{"compound": "MnFeB8", "space_group": "P2/m", "system": "(110) surface, 5.0 Å film", "method": "DFT-PBE", "work function [eV]": 5.06}
{"compound": "GeSSe", "space_group": "P3m1, no. 156", "system": "nanosheet, 3 layers", "method": "r2SCAN+D3(BJ)", "remark": "doubtful: so small a gap may close between the k-points", "calculated band gap [eV]": 0.06}
{"compound": "B20 FeSi", "system": "(0 0 1) slab, 6.6 Å film", "method": "DFT-PBEsol", "largest spin moment on one atom [μB]": 1.568}
{"compound": "AgSe", "system": "(110) slab, about 10 Å thick, with Te for the outermost Se", "method": "DFT-PBE", "density of states within about 0.2 eV of the Fermi level [states/eV per atom]": 0.872}